Simulation summary

Within ωB97M-V//ωB97X-D3(BJ), the gas-phase dissociative ionization e⁻ + GeH(vinyl) → GeH⁺ + C2H3 + 2 e⁻ (remark: not checked against measurements) is found to have a 0 K thermochemical threshold energy of 10.83 eV.

the gas-phase dissociative ionization e⁻ + AcOH → CH2C(O)OH⁺ (rearranged) + H + 2 e⁻ (parent molecule: acetic acid) was studied in r²SCAN-D4//ωB97X-D3(BJ), where its 0 K thermochemical threshold energy equals 12.43 eV.

Within PBE0-D3(BJ)//ωB97X-D3(BJ), dissociative electron attachment to gas-phase TaO(OH) yielding Ta(OH)⁻ + O (remark: not checked against measurements) is found to have a 0 K thermochemical threshold energy of 7.51 eV.

Within PBE0-D3(BJ)//ωB97X-D3(BJ), the gas-phase ion-pair formation e⁻ + AlF3(OMe2) → AlF3⁻ + Me2O⁺ + e⁻ (remark: not checked against measurements) is found to have a 0 K thermochemical threshold energy of 10.00 eV.

F atom elimination upon electron attachment to isolated XeF₂ yielding XeF⁻ as fragments held weakly together was studied in PBE0-D3(BJ)//ωB97X-D3(BJ) (remark: not checked against measurements), where its 0 K thermochemical threshold energy equals -0.94 eV.

Within PBE0-D3(BJ)//ωB97X-D3(BJ), the Al(OAc)⁺ + OAc + 2e⁻ channel in electron ionization of gas-phase Al(OAc)₂ (remark: not checked against measurements) is found to have a 0 K thermochemical threshold energy of 11.60 eV.

Within CCSD(T)//ωB97X-D3(BJ), the gas-phase electron-impact dissociative ionization PH₃ + e⁻ → H⁺ + PH₂ + 2e⁻ (remark: not checked against measurements) is found to have a 0 K thermochemical threshold energy of 17.07 eV.

the gas-phase dissociative ionization e⁻ + Ga(Me-amd) → Ga + Me-amd⁺ (rearranged) + 2 e⁻ (Me-amd: N,N'-dimethylacetamidinato) was studied in r²SCAN-D4//ωB97X-D3(BJ) (remark: not checked against measurements), where its 0 K thermochemical threshold energy equals 11.79 eV.

Within B2GP-PLYP-D3(BJ)//ωB97X-D3(BJ), the gas-phase electron-impact dissociative ionization e + SiH₃(NiPr₂) → SiH₂(NiPr₂)⁺ + H + 2e (remark: not checked against measurements) is found to have a 0 K thermochemical threshold energy of 9.58 eV.

Within B2GP-PLYP-D3(BJ)//ωB97X-D3(BJ), the gas-phase dissociative electron attachment e⁻ + As(NMe2) → As⁻ + NMe2 (remark: not checked against measurements; a ground state's spin is unsure) is found to have a 0 K thermochemical threshold energy of 1.51 eV.

Within ωB97M-V//ωB97X-D3(BJ), the reaction SeHBr(g) + e⁻ → SeH(g) + Br⁻(g) (remark: not checked against measurements) is found to have a 0 K thermochemical threshold energy of -1.24 eV.

Within ωB97M-V//ωB97X-D3(BJ), the gas-phase ion-pair formation e⁻ + Pd(hfac) → Pd⁺ + hfac⁻ + e⁻ (hfac: hexafluoroacetylacetonato) (remark: not checked against measurements) is found to have a 0 K thermochemical threshold energy of 7.07 eV.